{"compound": "YNiC2", "space_group": "Amm2", "system": "-3% biaxial strain in the (001) plane", "method": "LDA (VWN)", "DOS within ~0.2 eV of E_F [states/eV per atom]": 0.373, "mean Fermi speed [10⁵ m/s]": 3.249}
{"compound": "CuGaAsCl", "space_group": "R3m, #160", "method": "PBEsol+D3(BJ)", "remark": "doubtful", "DOS within ~0.2 eV of E_F [states/eV per atom]": 0.439}
{"compound": "tantalum vanadium molybdenum selenide (TaVMo2Se8)", "system": "2D sheet", "method": "PBE", "DOS within ~0.2 eV of E_F [states/eV per atom]": 0.615, "near-E_F spin polarization [%]": -3.08, "highest spin moment of any atom [Bohr magnetons]": 0.377}
{"compound": "ScBP2", "space_group": "P-3m1, #164", "method": "PBEsol", "DOS within ~0.2 eV of E_F [states/eV per atom]": 0.271}